First-principles data

| Formula | Case | Theory | Remark | Result |
|---|---|---|---|---|
| adsorbed layer of atomic phosphorus on NiSi(010) (Ni/Si-terminated, cell axes b < a < c) | surface cell area 1.16 nm² | rev-vdW-DF2 | not checked against measurements | average formation energy per adsorbed species at 0.9 per square nanometre, relative to PH₃ and H₂ in the gas phase -1.43 eV; average formation energy per adsorbed species at 3.5 per square nanometre, relative to PH₃ and H₂ in the gas phase -1.43 eV; average formation energy per adsorbed species at 5.2 per square nanometre, relative to PH₃ and H₂ in the gas phase -1.21 eV; average formation energy per adsorbed species at 6.9 per square nanometre, relative to PH₃ and H₂ in the gas phase -1.05 eV; average formation energy per adsorbed species at 10.4 per square nanometre, relative to PH₃ and H₂ in the gas phase -0.81 eV; average formation energy per adsorbed species at 13.9 per square nanometre, relative to PH₃ and H₂ in the gas phase -0.67 eV |
| bare Co(0001) | ordered monolayer of the amine C8H19N (R-NH2 → RNH2*, R = octyl), 5.44 molecules per nm², 2 per cell | optB88-vdW on rev-vdW-DF2 geometries | not checked against measurements; uncertain by about 0.2 μB | coating-induced spin moment change of the ferromagnetic slab -0.2 μB per molecule |